DFT results

- a-In–Ga–Zn–O with cation ratio In:Ga:Zn = 1:1:4, O atom (bonded to 1 Ga and 2 Zn; 1.90 Å from the defect) at interstitial H (charge -1; as a hydroxyl; nearest metals Ga at 2.5 Å, Zn at 2.6 Å, Zn at 2.6 Å, Zn at 2.9 Å and Ga at 2.9 Å): r2SCAN meta-GGA (remark: such values missed their lab check; a learned potential made the glass; it may ionize in a larger cell; metals trap two of the electrons, and in HSE06 such forms are almost never as stable as charge +1) NQCC C_Q for ¹⁷O 3.15 MHz, quadrupolar asymmetry 0.85
- non-crystalline Ga₂O₃, O atom (bonded to 3 Ga; to 4 Ga without the defect; 1.97 Å from the defect) at an O vacancy (charge +2; the missing O was bonded to 3 Ga; nearest metals Ga at 1.9 Å, Ga at 1.9 Å, Ga at 2.0 Å, Ga at 3.1 Å and Ga at 3.2 Å): HSE06 on r²SCAN geometries (remark: such values missed their lab check; a learned potential made the glass; the sign means little, as η is near 1) NQCC C_Q for ¹⁷O 3.10 MHz
- amorphous In-Ga-Zn oxide (In:Ga:Zn = 2:3:1), O atom (bonded to 1 In and 2 Ga; 2.74 Å from the defect) at an O vacancy holding two H (charge 0; as two H on metals; the missing O was bonded to 1 In and 2 Ga; nearest metals Ga at 1.8 Å, In at 2.2 Å, Ga at 2.4 Å, Ga at 3.4 Å and Ga at 3.8 Å): LAK on r²SCAN geometries (remark: such values missed their lab check; a learned potential made the glass; the sign means little, as η is near 1) NQCC C_Q for ¹⁷O 3.94 MHz
- low-density amorphous InGaZnO₄ (4.75 g/cm³), O atom (bonded to 1 In, 1 Ga and 1 Zn; 3.30 Å from the defect) at two interstitial H from a split H2 (charge 0; as one H on metal and a hydroxyl; the metals nearest to either H are Zn at 1.9 Å, In at 1.9 Å, Ga at 2.4 Å, In at 2.5 Å and Zn at 3.2 Å): r2SCAN meta-GGA (remark: such values missed their lab check; a learned potential made the glass) NQCC C_Q for ¹⁷O 4.57 MHz, quadrupolar asymmetry 0.56
- a-In–Ga–Zn–O with cation ratio In:Ga:Zn = 4:1:1, O atom (bonded to 2 In and 1 Ga at 1.83 to 2.19 Å), defect-free, melt-quenched sample 7: r2SCAN meta-GGA (remark: such values missed their lab check; a learned potential made the glass) NQCC C_Q for ¹⁷O 3.73 MHz, quadrupolar asymmetry 0.78
- amorphous Ga-Zn oxide (Ga:Zn = 2:1), O atom (bonded to 3 Ga; 2.43 Å from the defect) at an O vacancy holding two H (charge 0; as two H on metals; the missing O was bonded to 2 Ga and 1 Zn; nearest metals Ga at 1.7 Å, Zn at 1.8 Å, Ga at 2.1 Å, Ga at 3.0 Å and Ga at 3.3 Å): HSE06 on r²SCAN geometries (remark: such values missed their lab check; a learned potential made the glass) NQCC C_Q for ¹⁷O -3.18 MHz
- indium gallium oxide (amorphous, 1 In per 5 Ga), O atom (bonded to 1 In and 2 Ga; to 2 In and 2 Ga without the defect; 2.55 Å from the defect) at interstitial H (charge -1; as a hydroxyl; nearest metals In at 2.5 Å, Ga at 2.6 Å, Ga at 2.6 Å, In at 3.0 Å and Ga at 3.2 Å): r2SCAN meta-GGA (remark: such values missed their lab check; a learned potential made the glass; metals trap two of the electrons, and in HSE06 such forms are almost never as stable as charge +1) NQCC C_Q for ¹⁷O 4.09 MHz, quadrupolar asymmetry 0.21
- gallium zinc oxide (amorphous, 1 Ga per 5 Zn), O atom (bonded to 1 Ga and 3 Zn at 1.86 to 2.16 Å), defect-free, melt-quenched sample 3: HSE06 on r²SCAN geometries (remark: such values missed their lab check; a learned potential made the glass) NQCC C_Q for ¹⁷O -3.51 MHz
- amorphous In-Ga-Zn oxide (In:Ga:Zn = 2:1:3), O atom (bonded to 2 Ga and 1 Zn; 3.25 Å from the defect) at interstitial H (charge -1; as a hydroxyl; nearest metals Zn at 2.4 Å, Ga at 2.4 Å, Zn at 2.4 Å, Zn at 2.7 Å and Ga at 3.1 Å): LAK on r²SCAN geometries (remark: such values missed their lab check; a learned potential made the glass; it may ionize in a larger cell; metals trap two of the electrons, and in HSE06 such forms are almost never as stable as charge +1) NQCC C_Q for ¹⁷O 4.24 MHz
- indium zinc oxide (amorphous, 1 In per 2 Zn), O atom (bonded to 1 In and 2 Zn at 1.92 to 2.08 Å), defect-free, melt-quenched sample 4: r2SCAN meta-GGA (remark: such values missed their lab check; a learned potential made the glass) NQCC C_Q for ¹⁷O 4.57 MHz, quadrupolar asymmetry 0.34
- a-In–Ga–Zn–O with cation ratio In:Ga:Zn = 1:3:6, O atom (bonded to 1 Ga and 3 Zn; 3.42 Å from the defect) at interstitial H (charge +1; as a hydroxyl; nearest metals Zn at 2.4 Å, Zn at 2.4 Å, Zn at 2.5 Å, Ga at 2.6 Å and Zn at 2.6 Å): HSE06 on r²SCAN geometries (remark: such values missed their lab check; a learned potential made the glass; the sign means little, as η is near 1) NQCC C_Q for ¹⁷O 2.52 MHz
- amorphous In-Zn oxide (In:Zn = 2:1), O atom (bonded to 4 In; 3.93 Å from the defect) at interstitial H (charge -1; as H on metal; nearest metals In at 1.8 Å, In at 2.1 Å, In at 2.4 Å, Zn at 3.0 Å and Zn at 3.1 Å): HSE06 on r²SCAN geometries (remark: such values missed their lab check; a learned potential made the glass; usually not the lowest form at this charge) NQCC C_Q for ¹⁷O -2.58 MHz
- amorphous In-Ga-Zn oxide (In:Ga:Zn = 10:1:1), O atom (bonded to 3 In; to 4 In without the defect; 2.51 Å from the defect) at an O vacancy holding two H (charge +2; as one H on metal and a hydroxyl; the missing O was bonded to 2 In and 1 Ga; nearest metals Ga at 1.8 Å, In at 2.0 Å, In at 2.3 Å, In at 3.2 Å and In at 3.5 Å): LAK on r²SCAN geometries (remark: such values missed their lab check; a learned potential made the glass) NQCC C_Q for ¹⁷O 5.02 MHz
- indium gallium oxide (amorphous, 1 In per 2 Ga), O atom (bonded to 1 In and 2 Ga; 3.69 Å from the defect) at interstitial H (charge -1; as a hydroxyl; nearest metals Ga at 2.3 Å, Ga at 2.4 Å, Ga at 2.6 Å, Ga at 3.0 Å and In at 3.3 Å): LAK on r²SCAN geometries (remark: such values missed their lab check; a learned potential made the glass; metals trap two of the electrons, and in HSE06 such forms are almost never as stable as charge +1) NQCC C_Q for ¹⁷O 4.48 MHz
- a-In–Ga–Zn–O with cation ratio In:Ga:Zn = 1:2:1, O atom (bonded to 2 In and 1 Ga; 3.83 Å from the defect) at an O vacancy holding one H (charge +1; as H on metal; the missing O was bonded to 1 In and 2 Ga; nearest metals Ga at 1.9 Å, In at 2.1 Å, Ga at 2.4 Å, Zn at 2.8 Å and In at 3.6 Å): HSE06 on r²SCAN geometries (remark: such values missed their lab check; a learned potential made the glass) NQCC C_Q for ¹⁷O 5.29 MHz
- gallium zinc oxide (amorphous, 5 Ga per 1 Zn), O atom (bonded to 2 Ga and 1 Zn; 1.60 Å from the defect) at interstitial H (charge +1; as a hydroxyl; nearest metals Ga at 2.4 Å, Ga at 2.5 Å, Ga at 2.5 Å, Zn at 3.0 Å and Ga at 3.1 Å): LAK on r²SCAN geometries (remark: such values missed their lab check; a learned potential made the glass) NQCC C_Q for ¹⁷O 2.38 MHz
- amorphous Ga-Zn oxide (Ga:Zn = 1:1), O atom (bonded to 2 Ga and 2 Zn; 3.82 Å from the defect) at an O vacancy holding one H (charge +1; as H on metal; the missing O was bonded to 2 Ga and 1 Zn; nearest metals Ga at 1.8 Å, Ga at 1.9 Å, Zn at 2.6 Å, Zn at 2.9 Å and Ga at 3.3 Å): HSE06 on r²SCAN geometries (remark: such values missed their lab check; a learned potential made the glass; the sign means little, as η is near 1) NQCC C_Q for ¹⁷O 2.16 MHz
- a-In–Ga–Zn–O with cation ratio In:Ga:Zn = 3:2:1, O atom (bonded to 3 In; 3.18 Å from the defect) at an O vacancy (charge +2; the missing O was bonded to 3 In and 1 Ga; nearest metals In at 2.3 Å, In at 2.4 Å, Ga at 2.4 Å, In at 2.5 Å and Ga at 3.7 Å): LAK on r²SCAN geometries (remark: such values missed their lab check; a learned potential made the glass) NQCC C_Q for ¹⁷O 4.40 MHz
- a-In–Ga–Zn–O with cation ratio In:Ga:Zn = 1:1:2, O atom (bonded to 1 In, 1 Ga and 1 Zn; to 1 In, 1 Ga and 2 Zn without the defect; 3.60 Å from the defect) at an O vacancy (charge +2; the missing O was bonded to 1 Ga and 3 Zn; nearest metals Zn at 1.7 Å, Zn at 2.4 Å, Ga at 2.4 Å, Zn at 3.0 Å and Ga at 3.3 Å): HSE06 on r²SCAN geometries (remark: such values missed their lab check; a learned potential made the glass; includes a lasting rearrangement of the glass) NQCC C_Q for ¹⁷O 5.94 MHz
- amorphous In-Ga-Zn oxide (In:Ga:Zn = 3:1:1), O atom (bonded to 1 In, 1 Ga and 1 Zn at 1.92 to 2.06 Å), defect-free, quenched sample 7: HSE06 on r²SCAN geometries (remark: such values missed their lab check; a learned potential made the glass) NQCC C_Q for ¹⁷O 4.29 MHz
- indium gallium oxide (amorphous, 2 In per 1 Ga), O atom (bonded to 4 In; to 3 In without the defect; 1.92 Å from the defect) at an O vacancy (charge +2; the missing O was bonded to 4 In; nearest metals In at 2.3 Å, In at 2.4 Å, In at 2.5 Å, In at 2.8 Å and In at 3.0 Å): r2SCAN meta-GGA (remark: such values missed their lab check; a learned potential made the glass) NQCC C_Q for ¹⁷O -3.45 MHz, quadrupolar asymmetry 0.48
- amorphous Ga-Zn oxide (Ga:Zn = 1:2), O atom (of a hydroxyl; neighbours Ga at 1.94 Å (which has 3 O), Zn at 2.10 Å (4 O), Zn at 2.12 Å (4 O); H at 0.981 Å; 0.98 Å from the defect) at interstitial H (charge -1; as a hydroxyl; nearest metals Zn at 2.4 Å, Zn at 2.5 Å, Ga at 2.6 Å, Zn at 2.7 Å and Ga at 3.2 Å): r2SCAN meta-GGA (remark: such values missed their lab check; a learned potential made the glass; the structure isn't a minimum in HSE06; metals trap two of the electrons, and in HSE06 such forms are almost never as stable as charge +1; includes a lasting rearrangement of the glass) NQCC C_Q for ¹⁷O -5.72 MHz, quadrupolar asymmetry 0.51
- amorphous In-Zn oxide (In:Zn = 5:1), O atom (bonded to 2 In and 2 Zn at 1.97 to 2.22 Å), defect-free, quenched sample 4: HSE06 on r²SCAN geometries (remark: such values missed their lab check; a learned potential made the glass) NQCC C_Q for ¹⁷O 3.28 MHz
- indium zinc oxide (amorphous, 1 In per 3 Zn), O atom (bonded to 2 In and 2 Zn; 3.83 Å from the defect) at interstitial H (charge +1; as a hydroxyl; nearest metals Zn at 2.3 Å, Zn at 2.4 Å, In at 2.6 Å, In at 2.8 Å and In at 2.9 Å): r2SCAN meta-GGA (remark: such values missed their lab check; a learned potential made the glass) NQCC C_Q for ¹⁷O -1.49 MHz, quadrupolar asymmetry 0.50